BLYP predicts that CaC2N2Se2 (C2/c) (remark: doubtful: it includes the strain energy of another functional's geometry) has a formation energy per atom of -0.4 eV atom⁻¹. PBEsol gives Ni2GaAl (P63/mmc) a formation energy per atom of -0.5 eV atom⁻¹. SCAN+rVV10 predicts that AuAlSnS$_{4}$ (I$\bar{4}$, No. 82) has a formation energy per atom of -0.6 eV atom⁻¹. PBEsol predicts that ordered MgS$_{0.25}$Se$_{0.75}$ (Pmmm, No. 47) has a formation energy per atom of -1.3 eV atom⁻¹. RPA@r2SCAN predicts that TiMnSb (P4/nmm, No. 129) has a formation energy per atom of -0.4 eV atom⁻¹. r²SCAN predicts that Cs3RbAg2Bi2 (Pm) has a formation energy per atom of -0.4 eV atom⁻¹. PBEsol predicts that ordered PbSe$_{1.5}$S$_{0.5}$ (Fmm2, No. 42) has a formation energy per atom of -0.3 eV atom⁻¹. r²SCAN predicts that Rb$_{2}$TaMnF$_{6}$ (Fm$\bar{3}$m, No. 225) has a formation energy per atom of -2.6 eV atom⁻¹.